Relaxed structures from a DFT study of an O vacancy near the interface of orthorhombic HfO2(100) on amorphous Al2O3

They can include metastable forms and reference structures, such as a clean host or a free molecule. Learned potentials proposed many of the starting structures, and made any amorphous part.

A periodic cell (Al54Hf50O180, charge +1, net moment 1 μB), relaxed in HSE06:
284
Lattice="11.2608 0 0 0.0512 11.2991 0 0 0 24.4026" pbc="T T T"
O 4.513 10.626 0.023
O 6.311 1.382 0.124
O 1.3 3.443 0.142
O 3.584 8.131 0.163
O 4.634 4.351 0.295
O 6.806 8.586 0.298
O 10.028 10.11 0.362
O 9.066 2.201 0.542
O 10.864 6.517 0.516
O 1.923 11.003 0.621
Hf 6.449 10.759 0.888
Hf 1.908 1.736 1.141
Hf 8.76 4.213 1.105
Hf 4.089 6.31 1.103
Hf 11.071 8.446 1.212
Hf 0.969 5.105 1.411
Hf 9.919 0.597 1.531
Hf 5.54 2.875 1.457
Hf 3.282 9.682 1.467
Hf 7.63 7.396 1.676
O 3.776 1.761 1.86
O 5.996 6.239 1.981
O 8.166 10.852 1.974
O 10.534 4.03 2.055
O 1.562 8.537 2.051
O 0.468 1.149 2.507
O 7.312 3.401 2.496
O 2.738 5.624 2.503
O 9.46 7.973 2.461
O 5.122 10.151 2.462
O 1.601 3.403 2.732
O 8.369 5.671 2.704
O 3.868 7.927 2.742
O 6.044 1.224 2.777
O 10.623 10.217 2.81
O 4.886 3.999 3.136
O 0.379 6.363 3.102
O 9.39 1.706 3.23
O 7.134 8.563 3.249
O 2.704 10.813 3.197
Hf 4.348 0.625 3.746
Hf 11.098 2.874 3.762
Hf 6.575 5.102 3.765
Hf 2.111 7.401 3.776
Hf 8.865 9.694 3.772
Hf 7.548 1.82 4.084
Hf 3.067 4.071 4.086
Hf 9.861 6.338 4.1
Hf 5.298 8.625 4.118
Hf 0.866 10.861 4.113
O 3.181 2.021 4.615
O 5.428 6.548 4.607
O 9.967 4.317 4.652
O 0.954 8.818 4.654
O 7.716 11.08 4.67
O 0.168 1.298 5.123
O 6.915 3.561 5.115
O 2.419 5.812 5.096
O 9.201 8.094 5.103
O 4.69 10.364 5.138
O 8.063 5.827 5.318
O 5.798 1.296 5.389
O 1.313 3.546 5.365
O 3.561 8.086 5.366
O 10.329 10.346 5.387
O 8.805 2.045 5.835
O 4.32 4.277 5.809
O 11.085 6.554 5.81
O 6.56 8.812 5.848
O 2.088 11.059 5.857
Hf 1.946 1.8 6.395
Hf 8.704 4.087 6.385
Hf 4.22 6.328 6.375
Hf 10.971 8.608 6.395
Hf 6.487 10.861 6.411
Hf 9.944 0.63 6.725
Hf 5.469 2.866 6.734
Hf 0.968 5.12 6.719
Hf 7.743 7.395 6.71
Hf 3.259 9.656 6.756
O 6.059 6.222 7.218
O 3.768 1.711 7.298
O 10.533 3.968 7.284
O 1.537 8.544 7.289
O 8.296 10.777 7.313
O 0.471 1.127 7.721
O 7.242 3.411 7.725
O 2.745 5.654 7.678
O 9.517 7.928 7.756
O 5.05 10.171 7.805
O 8.425 5.654 7.949
O 6.127 1.146 8.026
O 1.614 3.386 8.02
O 3.902 7.919 7.975
O 10.629 10.167 7.992
O 0.403 6.256 8.445
O 9.382 1.754 8.478
O 4.898 3.97 8.471
O 7.173 8.471 8.459
O 2.703 10.756 8.504
Hf 4.382 0.576 9.044
Hf 11.074 2.856 9.025
Hf 6.612 5.134 8.985
Hf 2.132 7.354 8.985
Hf 8.838 9.673 9.064
Hf 9.859 6.362 9.343
Hf 0.837 10.77 9.295
Hf 7.584 1.831 9.416
Hf 3.103 3.99 9.357
Hf 5.382 8.541 9.397
O 5.363 6.5 9.808
O 3.186 1.956 9.923
O 0.946 8.762 9.907
O 10.029 4.337 9.978
O 7.697 11.111 9.967
O 2.455 5.721 10.216
O 0.199 1.202 10.28
O 6.991 3.579 10.324
O 9.274 8.091 10.402
O 8.038 5.86 10.513
O 4.732 10.308 10.497
O 3.525 8.034 10.633
O 10.282 10.389 10.6
O 5.723 1.335 10.698
O 1.306 3.472 10.694
O 6.745 8.858 11.005
O 8.847 2.019 11.158
O 4.346 4.228 11.201
O 11.076 6.586 11.171
O 2.098 10.889 11.181
Hf 1.865 1.563 11.501
Hf 8.591 4.143 11.631
Hf 4.092 6.261 11.602
Hf 11.022 8.712 11.629
Hf 6.496 10.818 11.694
Hf 0.798 5.031 11.889
Hf 7.851 7.386 11.943
Hf 3.385 9.512 12.093
Hf 9.968 0.611 12.16
Hf 5.322 2.737 12.196
O 5.889 6.792 12.325
O 10.399 4.093 12.634
O 3.403 1.979 12.719
O 2.369 5.899 12.708
O 8.399 10.631 12.678
O 1.5 8.502 12.762
O 0.393 1.633 12.909
O 7.091 3.383 12.944
O 8.303 5.685 13.072
O 9.655 8.057 13.106
O 11.066 10.309 13.086
O 6.109 0.93 13.2
O 5.201 9.778 13.158
O 3.809 7.69 13.396
O 7.373 8.213 13.821
O 9.387 1.947 13.903
Al 10.921 2.965 13.929
O 1.357 3.874 13.87
Al 5.614 7.757 13.868
O 2.865 10.408 13.878
Al 2.109 7.134 14.018
Al 2.887 2.917 14.132
O 4.415 3.799 14.095
Al 8.652 9.476 14.058
Al 1.197 9.877 14.164
Al 7.877 2.709 14.353
O 0.324 6.342 14.433
Al 7.662 5.728 14.716
Al 10.153 7.33 14.717
Al 6.38 0.337 14.827
O 5.913 6.062 14.778
Al 4.204 9.901 14.98
Al 4.467 5.148 15.19
O 7.775 10.531 15.245
O 2.756 5.797 15.345
O 1.577 8.389 15.263
O 8.046 4.129 15.399
Al 0.976 4.947 15.39
O 10.001 9.026 15.383
O 6.94 1.825 15.512
O 2.359 2.134 15.503
O 5.256 8.486 15.46
O 10.769 3.861 15.565
O 0.787 10.947 15.602
O 8.909 6.562 15.718
O 5.067 11.25 15.8
Al 1.699 0.912 16.437
O 3.223 9.883 16.5
Al 9.333 3.996 16.623
Al 10.991 9.935 16.556
O 4.436 4.859 16.946
Al 2.203 8.585 16.924
Al 8.205 10.269 16.936
Al 6.109 8.096 16.957
Al 7.294 1.979 17.206
O 9.042 2.333 17.232
O 1.163 5.221 17.221
O 7.835 8.596 17.299
O 6.631 6.42 17.393
O 9.806 10.89 17.425
Al 2.919 5.641 17.487
Al 4.343 10.91 17.47
O 0.526 1.464 17.663
Al 8.518 6.84 17.652
O 7.285 0.28 17.769
O 2.844 0.669 17.773
O 3.079 7.361 17.803
O 0.709 9.113 17.776
Al 5.921 4.844 17.918
O 5.284 9.287 17.919
O 6.426 3.186 18.007
O 8.939 5.04 17.984
Al 10.136 1.251 18.11
O 10.277 7.108 18.256
Al 0.213 5.818 18.608
O 5.048 0.119 19.044
Al 1.703 1.137 19.077
O 3.088 5.334 19.303
Al 11.269 8.306 19.267
Al 6.911 0.027 19.488
O 1.185 6.977 19.523
Al 4.955 9.216 19.615
O 10.121 2.072 19.726
O 1.643 2.86 19.712
O 5.805 4.949 19.675
O 7.933 6.761 19.683
O 10.777 4.711 19.794
Al 3.028 7.226 19.798
O 0.558 11.198 19.816
O 3.186 9.184 19.937
Al 8.974 5.125 19.96
O 8.701 0.136 20.111
O 4.97 7.48 20.059
O 9.717 8.937 20.053
O 4.406 2.78 20.232
Al 3.032 3.858 20.22
O 6.47 9.864 20.347
O 2.786 0.591 20.405
Al 4.482 1.018 20.443
O 6.729 1.564 20.351
Al 0.052 3.161 20.382
Al 6.215 3.325 20.36
O 8.068 3.665 20.359
Al 6.308 6.419 20.449
Al 10.289 10.602 20.548
Al 8.54 1.926 20.64
Al 1.992 10.307 20.721
O 0.739 8.987 20.901
Al 8.771 7.747 21.057
O 9.293 6.083 21.544
O 3.021 7.071 21.811
O 4.917 0.026 21.935
O 2.479 4.288 21.923
O 7.243 8.252 21.97
O 0.195 2.771 22.108
O 6.623 5.775 22.068
Al 6.328 9.948 22.095
O 6.004 3.22 22.23
O 10.477 10.786 22.303
O 8.694 2.005 22.426
Al 0.229 8.178 22.352
O 0.389 6.426 22.463
O 2.16 10.615 22.482
Al 2.028 5.877 22.643
O 9.694 8.29 22.66
Al 1.783 2.975 22.91
Al 4.144 7.851 22.931
Al 3.562 0.131 23.122
Al 9.979 6 23.237
Al 9.208 9.947 23.222
O 7.541 10.591 23.244
Al 7.178 2.361 23.306
Al 5.791 4.676 23.271
Al 6.948 7.137 23.298
Al 10.162 2.479 23.424
O 2.844 1.716 23.483
Al 0.717 10.773 23.591
O 9.888 4.276 23.743
O 5.223 6.572 23.687
O 0.738 8.932 23.825
O 11.231 1.123 24.22
O 8.27 6.364 24.305
O 7.047 3.856 24.351
O 2.333 5.838 24.368

A periodic cell (Al54Hf50O180, charge +1, net moment 1 μB), relaxed in HSE06:
284
Lattice="11.2608 0 0 0.0512 11.2991 0 0 0 24.4026" pbc="T T T"
O 6.305 1.385 0.14
O 1.358 3.423 0.132
O 3.603 8.163 0.089
O 4.514 10.662 0.055
O 4.563 4.259 0.307
O 10.113 10.138 0.34
O 6.811 8.672 0.354
O 9.011 2.21 0.547
O 10.879 6.486 0.509
O 1.863 10.967 0.552
Hf 6.446 10.753 0.91
Hf 4.098 6.338 1.024
Hf 1.894 1.703 1.124
Hf 8.752 4.217 1.13
Hf 11.075 8.366 1.227
Hf 1.004 5.075 1.414
Hf 5.524 2.871 1.464
Hf 3.28 9.677 1.464
Hf 9.872 0.645 1.585
Hf 7.583 7.383 1.657
O 3.757 1.724 1.837
O 10.549 4.011 2.049
O 1.565 8.524 2.034
O 8.185 10.86 1.974
O 5.974 6.236 2.077
O 9.433 7.979 2.428
O 0.464 1.148 2.509
O 7.31 3.396 2.526
O 2.75 5.615 2.51
O 5.109 10.146 2.473
O 1.608 3.395 2.73
O 8.373 5.668 2.703
O 3.864 7.938 2.709
O 6.036 1.207 2.787
O 10.607 10.225 2.819
O 0.366 6.388 3.069
O 4.891 3.957 3.171
O 2.679 10.814 3.164
O 9.382 1.731 3.254
O 7.132 8.561 3.253
Hf 4.336 0.614 3.742
Hf 11.111 2.879 3.773
Hf 6.566 5.102 3.775
Hf 2.122 7.386 3.764
Hf 8.857 9.682 3.772
Hf 7.524 1.827 4.102
Hf 3.072 4.07 4.084
Hf 9.855 6.331 4.096
Hf 5.296 8.611 4.113
Hf 0.852 10.851 4.113
O 3.168 2.009 4.61
O 5.415 6.543 4.635
O 0.951 8.805 4.64
O 9.969 4.318 4.652
O 7.718 11.078 4.67
O 0.159 1.29 5.123
O 6.903 3.555 5.145
O 2.408 5.808 5.099
O 9.201 8.083 5.094
O 4.683 10.353 5.132
O 8.059 5.82 5.317
O 5.788 1.288 5.392
O 1.307 3.539 5.363
O 3.552 8.081 5.355
O 10.328 10.334 5.394
O 8.798 2.041 5.845
O 4.304 4.269 5.824
O 11.082 6.544 5.804
O 6.559 8.807 5.846
O 2.087 11.051 5.848
Hf 1.944 1.791 6.391
Hf 8.698 4.081 6.391
Hf 4.214 6.323 6.38
Hf 10.971 8.595 6.39
Hf 6.485 10.854 6.408
Hf 9.939 0.622 6.725
Hf 5.466 2.862 6.74
Hf 0.965 5.113 6.719
Hf 7.736 7.387 6.709
Hf 3.256 9.649 6.75
O 6.055 6.214 7.225
O 3.763 1.7 7.296
O 10.529 3.961 7.286
O 1.535 8.536 7.285
O 8.291 10.769 7.313
O 0.469 1.118 7.719
O 7.242 3.403 7.739
O 2.738 5.645 7.685
O 9.512 7.921 7.749
O 5.047 10.163 7.802
O 8.422 5.647 7.949
O 6.124 1.139 8.025
O 1.611 3.377 8.018
O 3.899 7.912 7.969
O 10.625 10.158 7.993
O 0.398 6.253 8.441
O 9.381 1.744 8.481
O 4.895 3.962 8.477
O 7.17 8.463 8.458
O 2.7 10.747 8.499
Hf 4.378 0.569 9.041
Hf 11.071 2.846 9.024
Hf 6.609 5.128 8.989
Hf 2.128 7.348 8.984
Hf 8.835 9.666 9.062
Hf 9.855 6.356 9.34
Hf 0.834 10.763 9.293
Hf 7.58 1.827 9.416
Hf 3.098 3.984 9.356
Hf 5.378 8.534 9.395
O 5.356 6.493 9.807
O 3.183 1.949 9.92
O 0.942 8.755 9.905
O 10.029 4.331 9.978
O 7.696 11.105 9.966
O 2.445 5.715 10.218
O 0.197 1.194 10.279
O 6.987 3.574 10.331
O 9.272 8.085 10.399
O 8.035 5.854 10.511
O 4.729 10.3 10.494
O 3.519 8.028 10.628
O 10.28 10.382 10.6
O 5.721 1.328 10.693
O 1.304 3.463 10.691
O 6.743 8.852 11.001
O 8.847 2.015 11.155
O 4.339 4.222 11.202
O 11.074 6.58 11.169
O 2.095 10.88 11.178
Hf 1.865 1.556 11.499
Hf 8.591 4.136 11.629
Hf 4.087 6.254 11.6
Hf 11.02 8.706 11.628
Hf 6.494 10.812 11.688
Hf 0.797 5.025 11.884
Hf 7.848 7.38 11.94
Hf 3.382 9.504 12.09
Hf 9.968 0.605 12.157
Hf 5.319 2.73 12.195
O 5.886 6.788 12.318
O 10.404 4.087 12.635
O 3.402 1.963 12.719
O 2.364 5.886 12.711
O 8.396 10.626 12.679
O 1.498 8.497 12.761
O 0.395 1.623 12.906
O 7.092 3.373 12.941
O 8.302 5.679 13.066
O 9.652 8.052 13.104
O 11.064 10.303 13.088
O 6.101 0.919 13.193
O 5.199 9.767 13.156
O 3.804 7.679 13.384
O 7.37 8.205 13.821
O 9.392 1.938 13.896
Al 10.924 2.954 13.927
O 1.365 3.847 13.888
Al 5.607 7.758 13.858
O 2.865 10.403 13.875
Al 2.106 7.129 14.016
Al 2.893 2.885 14.147
O 4.414 3.781 14.092
Al 8.651 9.468 14.055
Al 1.196 9.877 14.166
Al 7.884 2.703 14.346
O 0.324 6.339 14.429
Al 7.659 5.723 14.709
Al 10.152 7.325 14.713
Al 6.384 0.324 14.817
O 5.908 6.057 14.769
Al 4.201 9.908 14.981
Al 4.466 5.137 15.177
O 7.773 10.515 15.247
O 2.752 5.785 15.341
O 1.585 8.389 15.261
O 8.048 4.124 15.389
Al 0.971 4.938 15.382
O 10.005 9.02 15.38
O 6.966 1.801 15.498
O 2.397 2.084 15.522
O 5.239 8.48 15.451
O 10.765 3.854 15.56
O 0.79 10.945 15.611
O 8.91 6.554 15.712
O 5.071 11.253 15.8
Al 1.727 0.881 16.476
O 3.215 9.91 16.504
Al 9.329 3.998 16.616
Al 10.988 9.934 16.555
O 4.432 4.849 16.93
Al 6.114 8.088 16.936
Al 2.206 8.595 16.922
Al 8.204 10.261 16.939
Al 7.31 1.965 17.191
O 9.058 2.33 17.222
O 1.152 5.211 17.211
O 7.842 8.586 17.29
O 6.633 6.413 17.378
O 9.807 10.887 17.432
Al 2.912 5.629 17.454
Al 4.36 10.912 17.478
Al 8.515 6.837 17.645
O 0.549 1.437 17.699
O 7.296 0.275 17.779
O 2.86 0.66 17.839
O 3.077 7.347 17.763
O 0.71 9.12 17.777
O 6.438 3.189 17.933
Al 5.922 4.829 17.891
O 5.317 9.308 17.885
O 8.948 5.042 17.982
Al 10.147 1.255 18.1
O 10.271 7.115 18.253
Al 0.207 5.82 18.594
O 5.052 0.11 19.067
Al 1.716 1.119 19.138
O 3.079 5.328 19.282
Al 11.269 8.307 19.26
Al 6.926 0.03 19.501
O 1.185 6.982 19.498
O 5.804 4.923 19.646
Al 4.988 9.203 19.578
O 10.126 2.063 19.724
O 7.923 6.767 19.68
Al 3.035 7.22 19.739
O 1.654 2.841 19.756
O 10.781 4.714 19.789
O 3.2 9.167 19.803
O 0.601 11.183 19.871
Al 8.974 5.136 19.959
O 4.961 7.464 19.972
O 9.738 8.937 20.077
O 8.712 0.128 20.157
Al 3.042 3.869 20.223
O 6.752 1.595 20.312
O 4.412 2.785 20.253
O 6.49 9.848 20.334
Al 0.047 3.166 20.386
Al 6.226 3.346 20.419
O 8.08 3.68 20.373
Al 6.276 6.407 20.409
O 2.798 0.562 20.524
Al 4.507 1.031 20.457
Al 8.544 1.934 20.645
Al 10.312 10.604 20.571
Al 2.072 10.227 20.699
O 0.765 8.985 20.912
Al 8.76 7.746 21.061
O 9.287 6.087 21.544
O 2.961 7.173 21.785
O 5.056 0.134 21.949
O 2.499 4.308 21.926
O 6.548 5.799 22.027
O 7.276 8.282 22.003
O 0.178 2.787 22.116
Al 6.357 9.952 22.09
O 6.024 3.238 22.263
Al 0.229 8.156 22.343
O 10.5 10.779 22.336
O 8.689 2.013 22.432
O 2.745 10.056 22.413
O 0.392 6.409 22.461
Al 2.06 5.913 22.634
O 9.711 8.287 22.673
Al 3.607 8.508 22.769
Al 1.786 2.97 22.882
Al 3.673 0.12 23.076
Al 9.966 6.001 23.242
Al 9.184 9.921 23.226
O 7.562 10.615 23.248
Al 7.186 2.369 23.345
Al 5.783 4.701 23.328
Al 6.899 7.121 23.268
O 2.739 1.589 23.375
Al 10.136 2.501 23.43
O 9.871 4.279 23.757
O 0.763 8.917 23.809
Al 0.441 10.732 23.814
O 5.422 6.428 23.923
O 11.173 1.164 24.267
O 8.285 6.408 24.284
O 7.037 3.871 24.392
O 2.326 5.857 24.367

A periodic cell (Al54Hf50O180), relaxed in HSE06:
284
Lattice="11.2608 0 0 0.0512 11.2991 0 0 0 24.4026" pbc="T T T"
O 6.273 1.478 0.106
O 3.623 8.14 0.145
O 4.469 10.698 0.061
O 1.246 3.43 0.157
O 4.656 4.374 0.293
O 9.903 9.997 0.322
O 6.828 8.635 0.354
O 10.907 6.504 0.528
O 9.078 2.244 0.554
O 1.89 11.013 0.607
Hf 6.433 10.833 0.859
Hf 1.9 1.723 1.144
Hf 8.769 4.26 1.08
Hf 4.096 6.338 1.095
Hf 11.044 8.441 1.181
Hf 5.522 2.92 1.445
Hf 0.978 5.103 1.418
Hf 3.258 9.675 1.447
Hf 9.873 0.564 1.479
Hf 7.626 7.393 1.69
O 3.759 1.793 1.873
O 5.988 6.253 2.029
O 8.139 10.881 1.992
O 10.527 4.054 2.068
O 1.534 8.54 2.058
O 0.424 1.152 2.473
O 7.296 3.42 2.486
O 2.74 5.626 2.52
O 9.463 7.956 2.488
O 5.09 10.15 2.474
O 1.592 3.395 2.742
O 8.367 5.67 2.721
O 3.848 7.932 2.743
O 6.034 1.224 2.754
O 10.604 10.221 2.779
O 0.381 6.341 3.13
O 9.372 1.698 3.211
O 4.878 4.004 3.161
O 2.676 10.84 3.181
O 7.131 8.574 3.273
Hf 4.338 0.626 3.722
Hf 11.069 2.87 3.735
Hf 6.565 5.108 3.767
Hf 2.095 7.4 3.768
Hf 8.85 9.701 3.761
Hf 7.537 1.824 4.056
Hf 3.053 4.075 4.084
Hf 9.855 6.342 4.097
Hf 5.284 8.636 4.103
Hf 0.845 10.864 4.086
O 3.175 2.02 4.621
O 5.419 6.557 4.623
O 9.957 4.315 4.658
O 0.935 8.823 4.651
O 7.706 11.085 4.674
O 0.162 1.297 5.106
O 6.912 3.558 5.117
O 2.41 5.816 5.109
O 9.19 8.1 5.113
O 4.675 10.371 5.139
O 8.054 5.83 5.327
O 5.788 1.3 5.379
O 1.303 3.546 5.37
O 3.546 8.094 5.365
O 10.313 10.352 5.374
O 8.801 2.047 5.826
O 4.311 4.281 5.82
O 11.074 6.558 5.822
O 2.07 11.055 5.85
O 6.543 8.818 5.859
Hf 1.94 1.797 6.377
Hf 8.698 4.086 6.376
Hf 4.213 6.334 6.368
Hf 10.961 8.612 6.384
Hf 6.478 10.866 6.399
Hf 9.935 0.633 6.709
Hf 5.463 2.867 6.723
Hf 0.964 5.121 6.711
Hf 7.733 7.401 6.703
Hf 3.25 9.661 6.745
O 6.05 6.226 7.226
O 3.76 1.709 7.297
O 10.524 3.972 7.289
O 1.527 8.546 7.29
O 8.287 10.78 7.314
O 0.459 1.131 7.712
O 7.235 3.411 7.726
O 2.739 5.654 7.684
O 9.509 7.931 7.759
O 5.041 10.174 7.807
O 6.121 1.148 8.024
O 1.608 3.386 8.02
O 8.418 5.655 7.952
O 3.895 7.923 7.975
O 10.622 10.169 7.985
O 9.374 1.755 8.476
O 4.894 3.968 8.475
O 0.398 6.255 8.451
O 7.168 8.475 8.465
O 2.695 10.761 8.502
Hf 4.375 0.579 9.036
Hf 11.067 2.857 9.015
Hf 6.605 5.135 8.98
Hf 2.125 7.356 8.979
Hf 8.832 9.674 9.055
Hf 3.095 3.995 9.347
Hf 9.85 6.363 9.337
Hf 0.829 10.77 9.285
Hf 7.577 1.832 9.41
Hf 5.374 8.547 9.392
O 5.358 6.503 9.809
O 3.183 1.96 9.921
O 0.939 8.764 9.906
O 10.024 4.336 9.981
O 7.693 11.111 9.97
O 2.451 5.723 10.215
O 0.197 1.201 10.273
O 6.986 3.578 10.328
O 9.268 8.093 10.402
O 8.032 5.859 10.515
O 4.728 10.31 10.499
O 3.519 8.039 10.633
O 10.277 10.39 10.598
O 5.719 1.334 10.7
O 1.301 3.473 10.691
O 6.735 8.858 11.012
O 8.843 2.017 11.159
O 4.343 4.23 11.205
O 11.071 6.587 11.173
O 2.095 10.888 11.182
Hf 1.862 1.563 11.492
Hf 8.589 4.141 11.63
Hf 4.091 6.264 11.596
Hf 11.018 8.711 11.626
Hf 6.493 10.818 11.694
Hf 0.795 5.031 11.885
Hf 7.847 7.386 11.941
Hf 3.384 9.515 12.094
Hf 9.964 0.607 12.157
Hf 5.32 2.739 12.192
O 5.889 6.786 12.328
O 10.397 4.091 12.635
O 3.402 1.969 12.714
O 2.367 5.9 12.7
O 8.398 10.628 12.686
O 1.498 8.499 12.762
O 0.39 1.63 12.903
O 7.089 3.382 12.948
O 8.304 5.683 13.072
O 9.651 8.053 13.103
O 11.066 10.306 13.084
O 6.119 0.933 13.205
O 5.198 9.787 13.166
O 3.812 7.689 13.393
O 7.369 8.213 13.82
O 9.386 1.94 13.903
Al 10.92 2.959 13.926
O 1.359 3.868 13.862
Al 5.615 7.747 13.874
O 2.862 10.402 13.884
Al 2.114 7.128 14.016
Al 2.883 2.902 14.128
O 4.415 3.779 14.095
Al 8.651 9.469 14.064
Al 1.194 9.867 14.166
Al 7.872 2.694 14.353
O 0.325 6.334 14.43
Al 7.668 5.713 14.718
Al 10.152 7.32 14.71
Al 6.381 0.326 14.829
O 5.917 6.049 14.775
Al 4.205 9.898 14.986
Al 4.467 5.138 15.178
O 2.765 5.79 15.32
O 1.586 8.38 15.261
O 7.771 10.517 15.258
O 8.052 4.113 15.401
Al 0.985 4.937 15.383
O 10.01 9.013 15.376
O 6.955 1.805 15.524
O 2.334 2.123 15.495
O 5.255 8.476 15.467
O 10.773 3.849 15.567
O 0.781 10.931 15.605
O 8.909 6.558 15.713
O 5.063 11.253 15.802
Al 1.687 0.9 16.439
O 3.23 9.878 16.508
Al 9.335 3.965 16.63
Al 10.987 9.918 16.563
O 4.443 4.838 16.929
Al 2.214 8.574 16.922
Al 6.1 8.088 16.976
Al 8.186 10.258 16.956
Al 7.296 1.946 17.224
O 1.191 5.203 17.204
O 9.043 2.308 17.261
O 7.837 8.579 17.302
O 6.631 6.409 17.395
O 9.795 10.864 17.428
Al 2.939 5.628 17.491
Al 4.347 10.91 17.483
O 0.505 1.431 17.671
Al 8.531 6.838 17.655
O 7.265 0.257 17.802
O 2.839 0.67 17.768
O 3.101 7.348 17.777
O 0.723 9.103 17.776
Al 5.93 4.821 17.895
O 5.313 9.316 17.925
O 6.414 3.158 18
O 8.918 5.032 17.968
Al 10.12 1.208 18.155
O 10.308 7.087 18.242
Al 0.251 5.808 18.59
O 5.04 0.107 19.076
Al 1.68 1.119 19.074
O 3.111 5.314 19.296
Al 0.055 8.287 19.277
Al 6.897 -0.001 19.546
O 1.227 6.955 19.504
Al 4.965 9.227 19.631
O 1.651 2.847 19.711
O 10.798 4.672 19.719
O 5.823 4.931 19.65
O 7.966 6.782 19.677
O 10.135 2.056 19.755
Al 3.074 7.222 19.803
O 0.522 11.165 19.83
Al 8.999 5.091 19.918
O 4.993 7.464 19.919
O 3.197 9.18 19.927
O 8.705 0.129 20.07
O 9.771 8.888 20.061
O 4.416 2.77 20.218
Al 3.043 3.844 20.222
Al 6.221 3.315 20.338
O 8.075 3.648 20.312
Al 6.317 6.425 20.348
O 2.757 0.576 20.378
O 6.737 1.557 20.386
Al 0.065 3.157 20.385
O 6.435 9.853 20.446
Al 4.442 1.019 20.454
Al 8.543 1.918 20.646
Al 10.251 10.56 20.565
Al 1.988 10.294 20.72
O 0.805 8.934 20.912
Al 8.9 7.667 21.076
O 9.376 5.989 21.482
O 3.153 7.07 21.821
O 2.534 4.264 21.93
O 4.84 0.131 21.967
O 6.654 6.026 22.019
O 0.19 2.794 22.112
O 6.038 3.378 22.193
O 7.716 8.513 22.179
Al 6.122 9.944 22.209
O 10.333 10.607 22.314
O 8.678 2.044 22.426
Al 0.395 8.114 22.387
O 0.533 6.356 22.451
O 2.087 10.673 22.467
Al 2.176 5.87 22.654
O 9.918 8.024 22.753
Al 1.765 3.004 22.927
Al 4.319 7.98 22.897
Al 3.492 0.157 23.146
Al 10.059 6.069 23.196
Al 8.996 9.69 23.169
Al 7.146 2.432 23.274
Al 5.858 4.819 23.276
Al 6.963 7.324 23.309
O 7.397 10.667 23.34
Al 10.143 2.513 23.428
O 2.808 1.745 23.513
Al 0.627 10.744 23.561
O 9.894 4.326 23.736
O 5.302 6.569 23.764
O 0.811 8.938 23.855
O 11.15 1.07 24.166
O 7.075 3.922 24.326
O 8.249 6.421 24.324
O 2.375 5.806 24.392
